First-principles data

According to r2SCAN + T-matrix and Boltzmann transport, an arsenic-for-tellurium substitution in zinc telluride (q = -1, n$_{def}$ = 1 × 10²⁰ cm⁻³, no scattering by free carriers) (remark: this method missed its lab check on dopants that give free carriers) has a κ$_{L}$ (300 K, defect mass perturbation only) of 17.0 W m⁻¹ K⁻¹.
According to RPBE//rev-vdW-DF2, MoCl$_{5}$ adsorbed on the Si-terminated (110) face of Mo$_{3}$Si after preadsorption of 3.0 N(CH$_{3}$)$_{2}$ species per nm² (1.35 nm² of surface per periodic cell) (remark: the same calculation in rev-vdW-DF2 missed its lab check on clean surfaces; the layer rearranges into a higher form than its reference, and a lower one may exist; it may split as it lands) has a ΔΔE_ads vs. clean surface (positive = weaker binding) of 1.43 eV.